DFT results

La6Rh2Sn (space group C2/m) by r²SCAN => mean Bader basin volume (La) 27.3 Å³, mean Bader basin volume (Rh) 27.4 Å³, mean Bader basin volume (Sn) 47.8 Å³
Sr2PdGa2 (space group C2/m) by r²SCAN => mean Bader basin volume (Sr) 21.4 Å³, mean Bader basin volume (Pd) 28.0 Å³, mean Bader basin volume (Ga) 30.1 Å³
InGa3Al (space group C2/m) by r²SCAN => mean Bader basin volume (In) 25.2 Å³, mean Bader basin volume (Ga) 20.5 Å³, mean Bader basin volume (Al) 13.8 Å³
MnCo (space group Cm) by r²SCAN => mean Bader basin volume (Mn) 11.7 Å³, mean Bader basin volume (Co) 12.7 Å³
La6RuIr2Pd (space group R3) by r²SCAN => mean Bader basin volume (La) 28.0 Å³, mean Bader basin volume (Ru) 31.6 Å³, mean Bader basin volume (Ir) 34.2 Å³, mean Bader basin volume (Pd) 32.3 Å³
LaMnC2 (space group Cc) by r²SCAN => mean Bader basin volume (La) 20.1 Å³, mean Bader basin volume (Mn) 13.5 Å³, mean Bader basin volume (C) 12.2 Å³
Y4HfIn5 (space group P4/mmm) by r²SCAN => mean Bader basin volume (Y) 18.4 Å³, mean Bader basin volume (Hf) 20.1 Å³, mean Bader basin volume (In) 32.2 Å³
La3Te5 (space group P63/mcm) by r²SCAN+rVV10 => mean Bader basin volume (La) 22.8 Å³, mean Bader basin volume (Te) 38.6 Å³